Q: What does transition-state theory on rev-vdW-DF2//r2SCAN+rVV10 give for the etch step (*O)3SiF + NH3(g) → (*O)2SiF(NH2) + *OH (NH3 breaking the Si-O back bond) on (101)-oriented α-cristobalite SiO2 with 4.9 single surface silanol groups per square nanometer (1.63 nm² surface cell) (remark: r2SCAN+rVV10 missed its lab check on barriers; a higher saddle may lie on the way)?
A: The log10 of the reaction rate per free site in s⁻¹ from the gas phase at 1 Torr and 250 °C is -7.1, the log10 of the reaction rate per free site in s⁻¹ from the gas phase at 1 Torr and 600 °C is -3.4, the log10 of the forward rate constant (s⁻¹) at 25 °C, starting from the adsorbed reactant is -15.9, the log10 of the forward rate constant (s⁻¹) at 250 °C, starting from the adsorbed reactant is -4.0 and the log10 of the forward rate constant (s⁻¹) at 600 °C, starting from the adsorbed reactant is 2.3.

Q: What does PBEsol + Boltzmann transport with a constant mean free path give for Au2PbP2 (space group Cmcm) (r2SCAN structure, axes a < c < b) (remark: the same calculation in r2SCAN missed its lab check)?
A: The ordinary RH (B ∥ a, B → 0, 295 K) is 2.36 ×10⁻¹⁰ m³/C, the 295 K ordinary Hall coeff. (low field, B along b, − for electrons, + for holes) is -0.185 ×10⁻¹⁰ m³/C, the ordinary weak-field Hall coefficient at 295 K with the field along the c axis (negative for electron-like carriers) is 1.66 ×10⁻¹⁰ m³/C and the orientationally averaged weak-field ordinary Hall coefficient at 295 K is 1.28 ×10⁻¹⁰ m³/C.

Task: estimate the r2SCAN with semicore states result for a Ga atom (bonded to 5 O at 1.82 to 2.01 Å) in a-In–Ga–Zn–O with cation ratio In:Ga:Zn = 1:3:2 (quenched, defect-free, sample ID 3) (remark: such values missed their lab check; a learned potential made the glass).
Answer: ⁷¹Ga quadrupole coupling C_Q (eQV_zz/h) -18.2 MHz

Q: What does r2SCAN+rVV10 give for the band of the Ge-Si stretch of SiH bonded to Ge and two Si (mixed with the motion of the slab's own bonds; one mode per cell) at the reacting site after the step SiH2* → SiH* + H* (bridging neighbouring atoms of two dimers in one row (Si and Ge)) on otherwise clean Si(001)-(2×1) surface (cell area 2.4 nm²) (remark: not checked against measurements; this method's intensities are noisy on Si and Ge, and weak ones by twofold or more; the product may have lower forms; less sure, as it couples to atoms that were held)?
A: The out-of-plane IR intensity per cell is 0.5 km/mol.

Q: What does ωB97M-V without VV10//ωB97X-D3(BJ) give for gaseous Al(SiMe3)Cl2 (name: dichloro(trimethylsilyl)aluminium)?
A: The net dipole moment is 3.07 D.

Task: estimate the r2SCAN result for Cl substituting for Al at the Σ3 (111)[1-10] symmetric tilt grain boundary in CsCl-type NiAl (1.76 solute atoms per nm²).
Answer: shortest chlorine-nickel distance 2.32 Å, shortest chlorine-aluminum distance 2.81 Å, Bader-analysis charge state of the chlorine solute (negative = electrons gained) -0.70 e and Δδn (normal expansion, relative to clean GB) 0.10 Å

Task: estimate the PBEsol ΔSCF on r2SCAN+rVV10 geometries result for an I atom (in HfI3; bonded to Hf; one of 3 alike) of reacted HfI4 (split into HfI3 (on N) and I (on Si)) on a-Si3N4 with 4.3 NH2/nm² and 4.3 NH/nm² (0.86 nm⁻² coverage) (remark: its lab check passed, but had no case like this; one small patch, and a learned potential made the glass; the surface is metastable, as it has a lower form; other products may be lower).
Answer: I 3d5/2 BE (vs. E_vac of the adsorbate-free surface, one-point calibration to experiment) 622.53 eV

Task: estimate the r2SCAN result for wurtzite Al0.75Sc0.25N with Ga on 8.33% of the cation sites ((0001) film at +1% biaxial strain, one quasi-random Al32Sc12Ga4N48 cell) (remark: the same calculation in r2SCAN+rVV10 missed its lab check).
Answer: thickness-extensional coupling factor squared, k_t² 17.4 %

Task: estimate the r2SCAN molecular dynamics result for the recoil ejection of S from the surface of monolayer of WS2 (kick 25° from the outward normal at a random open azimuth to the S atom, which has 3 S-W bonds to the surface and is outermost, 1.39 nm² cell at 0 K, one trajectory after a recoil of 6.614 eV).
Answer: kinetic energy of the sulfur atom's motion normal to the surface at 234.42 fs into the trajectory 0.08 eV

Q: What does LDA give for monoclinic P21/c HfO2 with 3.12% cation-site Ca doping and 1.56% of O sites vacant for charge compensation (epitaxially strained to the (111) plane of the polar phase at 0% biaxial strain, in its own lowest-energy orientation, single Hf31CaO63 SQS) (remark: not checked against measurements; the monoclinic phase is strongly distorted)?
A: The shortest cell edge in the pseudocubic setting is 5.014 Å, the intermediate pseudocubic lattice parameter is 5.120 Å and the largest of the three pseudocubic cell lengths is 5.335 Å.

Q: What does TASK on r2SCAN geometries give for 3C-SiC:N (F-43m, 0.926% of C sites, [N] = 4.5×10²⁰ cm⁻³) (periodic dopants in the neutral charge state, lattice vectors of the r2SCAN-relaxed undoped host, spin-orbit effects omitted) (remark: not checked against measurements)?
A: The change in energy on doping of the lowest level arising from the conduction band edge splitting is -0.078 eV, the unfolding weight of the lowest-energy CBM sublevel is 33 %, the energy of the second-lowest split conduction-band-edge level in the doped crystal relative to the undoped edge is -0.015 eV and the CB-edge spectral weight in the 2nd-lowest split level is 67 %.

Task: estimate the r2SCAN-D4//PBE0-D3(BJ) result for the gas-phase reaction AlMe2(NEt2) → AlMe2 + NEt2 (remark: not checked against measurements).
Answer: bond dissociation enthalpy at 298 K 361.8 kJ mol⁻¹

Q: What does B2GP-PLYP-D3(BJ)//ωB97X-D3(BJ) give for the gas-phase dissociation RuO2(OH)2 → RuO2(OH) + OH (remark: not checked against measurements)?
A: The bond dissociation energy (BDE) at 0 K is 2.94 eV.

Task: estimate the r2SCAN result for wurtzite AlN co-doped with Ca (16.7% of cation sites) and Hf (16.7% of cation sites) ((0001) film, εxx = εyy = -3%, single SQS cell (Al32Ca8Hf8N48)) (remark: not checked against measurements).
Answer: ε11^S (static, ⊥ c) 9.55 and static dielectric constant along c at fixed strain 11.38

Q: What does r2SCAN+rVV10//rev-vdW-DF2 give for *CH3OH → *CH3O + *H over Mo(111) (remark: the same calculation in rev-vdW-DF2 missed its lab check)?
A: The reaction barrier measured from the adsorbed reactant is 0.49 eV and the TS energy vs. gas-phase reactant is -0.54 eV.

Task: estimate the a collision-limit estimate on CCSD(T)//PBE0-D3(BJ) result for the gas-phase reaction GeH3(SiMe3) → GeH3 + SiMe3 (remark: not checked against measurements).
Answer: upper-limit estimate of log10(k∞ / s⁻¹) at T = 200 °C -16.7, upper-limit estimate of log10(k∞ / s⁻¹) at T = 300 °C -10.6 and upper-limit estimate of log10(k∞ / s⁻¹) at T = 400 °C -6.3

Q: What does PBE0-D3(BJ)/SMD//B3LYP-D4 with no outer waters give for the aqueous conversion of [In(NH3)4(H2O)2]³⁺ (octahedral, singlet) to [In(NH3)4(H2O)]³⁺ (trigonal bipyramidal, singlet) (balanced with H2O(l)) (remark: not checked against measurements)?
A: The ΔG° at 25 °C is 18.5 kJ mol⁻¹.

Task: estimate the PBEsol + Boltzmann transport with a constant relaxation time result for hexagonal close-packed strontium (r2SCAN lattice parameters and atomic positions) (remark: the same calculation in r2SCAN missed its lab check on Hall coefficients for a constant mean free path).
Answer: ordinary RH (B ∥ a, B → 0, 295 K) 6.81 ×10⁻¹⁰ m³/C, ordinary weak-field Hall coefficient at 295 K with the field along the c axis (negative for electron-like carriers) 35.3 ×10⁻¹⁰ m³/C and orientationally averaged weak-field ordinary Hall coefficient at 295 K 16.3 ×10⁻¹⁰ m³/C

Task: estimate the transition-state theory on optB88-vdW//r2SCAN+rVV10 result for the reaction Mo(C6H6)2 → Mo(C6H6)* + C6H6 at a full inhibitor layer of (dimethylamino)trimethylsilane (bound by SiMe3(NMe2) + H* → SiC3H9* + C2H7N; 2.7 per nm²), less one molecule per cell, on amorphous Al2O3 film surface with an areal OH density of 7.2/nm² (lateral cell area 1.11 nm², under 10 Pa of gas) (remark: not checked against measurements; a structure isn't fully relaxed; from a constrained structure, not a true saddle; one patch of a glass that a learned potential made; the slab has a lower form; the true top may be higher; with estimated vibrations).
Answer: log10 of the site-normalised net rate (s⁻¹) at 150 °C, parallel reactions not considered -11.4, log10 of the site-normalised net rate (s⁻¹) at 250 °C, parallel reactions not considered -8.0 and log10 of the site-normalised net rate (s⁻¹) at 350 °C, parallel reactions not considered -6.2

Task: estimate the LAK on r2SCAN geometries result for a Ga atom (bonded to 4 O; 3.03 Å from the defect) (the higher in coupling of 2 such) at an O vacancy (charge +2; the missing O was bonded to 1 In, 1 Ga and 1 Zn; nearest metals Zn at 2.3 Å, Zn at 2.8 Å, Ga at 3.0 Å, Ga at 3.0 Å and In at 3.2 Å) in a-InGaZnO4 model prepared by cooling at 3 K/ps (remark: such values missed their lab check; a learned potential made the glass).
Answer: ⁷¹Ga quadrupole coupling C_Q (eQV_zz/h) 24.5 MHz

Task: estimate the HSE06 result for wurtzite AlN co-doped with In (12.5% of cation sites) and Gd (12.5% of cation sites) (fully relaxed Al36In6Gd6N48 supercell, one special quasi-random structure) (remark: this method missed its lab check; 4f levels left out).
Answer: theoretical band gap (counting any defect levels) 3.8 eV

Q: What does PBE0-D3(BJ)//ωB97X-D3(BJ) give for the gas-phase dissociation AlMe2(OiPr) → AlMe(OiPr) + CH3 (remark: not checked against measurements)?
A: The bond dissociation energy (BDE) at 0 K is 3.38 eV.

Q: What does PBEsol on HSE06 geometries give for a Si vacancy (charge 0; 4.5 Å into the Si0.75Ge0.25 from the interface; nearest its centre are Ge at 2.0 Å, Si at 2.0 Å and Si at 2.4 Å) in a stack of SiO2 on Si0.75Ge0.25(110) strained to Si (remark: atoms' shifts narrowly missed their lab check; one small model of the interface)?
A: The defect-induced Si 2p XPS binding energy shift in the initial-state approximation, averaged over 2 atoms located 3.8 Å from the center of the defect is 0.03 eV, the defect-induced Ge 2p XPS binding energy shift in the initial-state approximation, averaged over 2 atoms located 3.9 Å from the center of the defect is -0.01 eV, the defect-induced initial-state Si 2p binding-energy shift averaged over 2 atoms 3.9 Å from the defect center (lower-valued of 2 site types at that distance) is -0.08 eV, the defect-induced Si 2p BE shift without final-state effects (mean of 2 atoms 3.9 Å from the defect center, higher signed value of the 2 site types there) is -0.04 eV, the defect-induced ΔEB(Si 2p) (initial state, one atom 4.0 Å from the defect center, lower of 2 distinct values there) is -0.10 eV and the defect-induced initial-state Si 2p binding-energy shift for one atom 4.0 Å from the defect center (higher-valued of 2 site types at that distance) is -0.02 eV.

Task: estimate the PBEsol ΔSCF on r2SCAN+rVV10 geometries result for a C atom (bonded to 3 H and Si; C-Si 1.89 Å) of intact adsorbed SiMe3(NEt2) on Ru(0001) with a quarter monolayer of atomic oxygen adsorbed at hcp hollows in a (2×2) arrangement (0.99 nm⁻² coverage) (remark: its lab check passed, but had no case like this).
Answer: Fermi-referenced C 1s XPS binding energy calibrated to a single measured peak 283.61 eV

Task: estimate the ωB97M-V//ωB97X-D3(BJ) result for the gas-phase DEA reaction FeCl3 + e⁻ → FeCl2⁻ + Cl (remark: not checked against measurements; unsure, as CCSD(T) disagrees).
Answer: 0 K thermochemical limit for the reaction 0.02 eV

Q: What does B2GP-PLYP-D3(BJ)//ωB97X-D3(BJ) give for the gas-phase DEA reaction GeFBr3 + e⁻ → GeFBr2⁻ + Br (remark: not checked against measurements)?
A: The 0 K thermochemical limit for the reaction is -0.62 eV.

Task: estimate the LAK result for Au3KSn3 (space group Pmmn, no. 59) (r2SCAN-relaxed structure, a < b < c).
Answer: ballistic-limit conductance per cross-sectional area, current crossing the (111) plane 0.380 ×10¹⁵ S/m²

Q: What does B2GP-PLYP-D3(BJ)//ωB97X-D3(BJ) give for the ion-pair process e⁻ + FeI(CO) → [FeI]⁻ + [CO]⁺ + e⁻ (gas phase) (remark: not checked against measurements)?
A: The 0 K thermochemical limit for the reaction is 14.39 eV.

Task: estimate the rev-vdW-DF2 result for the reaction SiCl* → Cl* + Si* on Co(0001).
Answer: TS Si···Cl distance (bond cleavage) 2.42 Å, rigid-slab imaginary frequency at the first-order saddle point, given as a positive number 68 cm⁻¹, Q_ads^TS (Bader, net) -0.02 e and ZPE(TS) − ZPE(reactant state) -0.02 eV

Q: What does ωB97M-V//r2SCAN+rVV10 give for AlMe3 adsorbed on AlN(10-10), with one F on each top Al and one H on each top N (1.08 intact molecules per nm²) (remark: not checked against measurements)?
A: The adsorption energy relative to ½ Al2Me6 is -0.48 eV.

Task: estimate the PBE0-D3(BJ)//ωB97X-D3(BJ) result for the gas-phase dissociative ionization e⁻ + Hf(OMe)3(SMe) → Hf(OMe)2(SMe) + OCH3⁺ (rearranged) + 2 e⁻ (remark: not checked against measurements).
Answer: 0 K thermochemical limit for the reaction 12.35 eV

Q: What does r2SCAN give for an O atom (bonded to 2 In and 2 Zn at 2.00 to 2.25 Å) in amorphous In-Zn oxide (In:Zn = 1:1) (defect-free, quenched sample 4) (remark: such values missed their lab check; a learned potential made the glass)?
A: The oxygen-17 quadrupolar coupling C_Q is -1.11 MHz and the ηQ is 0.81.